Calculated properties

SevenNet-0 (machine-learned potential) run on ordered AgI0.75Br0.25 (space group I-42m, No. 121) finished: lowest zone-center optical phonon frequency (negative if imaginary) = 25.61 cm-1